Compound	Case	Functional	Remark	Nuclear quadrupole coupling constant C_Q of ¹⁷O [MHz]	η (EFG)
amorphous InGaZnO4 of low density (4.75 g/cm³)	O atom (bonded to 2 Ga; to 1 In and 2 Ga without the defect; 1.55 Å from the defect) at interstitial H (charge -1; as a hydroxyl; nearest metals Ga at 2.3 Å, Zn at 2.5 Å, Ga at 2.7 Å, Ga at 2.8 Å and Zn at 3.0 Å)	DFT-r2SCAN	such values missed their lab check; a learned potential made the glass; it may ionize in a larger cell; metals trap two of the electrons, and in HSE06 such forms are almost never as stable as charge +1; includes a lasting rearrangement of the glass	-5.09	0.77